{"formula": "triclinic CoCu6F12", "sg": "P-1", "xc": "r2SCAN+U", "elastic stiffness C44 [GPa]": 33.2, "elastic stiffness C55 [GPa]": 19.4, "elastic stiffness C66 [GPa]": 26.6, "elastic stiffness C14 [GPa]": 5.0, "elastic stiffness C15 [GPa]": 3.2, "elastic stiffness C16 [GPa]": 3.0}
{"formula": "MgZr4S8", "sg": "C2/m", "xc": "r2SCAN meta-GGA", "elastic stiffness C46 [GPa]": -5.1}
{"formula": "monoclinic PtRhZn4", "sg": "C2/m", "xc": "r2SCAN meta-GGA", "elastic stiffness C44 [GPa]": 77.3, "elastic stiffness C55 [GPa]": 47.1, "elastic stiffness C66 [GPa]": 71.4, "elastic stiffness C15 [GPa]": 29.2, "elastic stiffness C25 [GPa]": 7.3, "elastic stiffness C35 [GPa]": -29.2}
{"formula": "orthorhombic Au3Rb2Tl", "sg": "Pmma", "xc": "r2SCAN meta-GGA", "elastic stiffness C44 [GPa]": 23.2, "elastic stiffness C55 [GPa]": 19.9, "elastic stiffness C66 [GPa]": 12.2}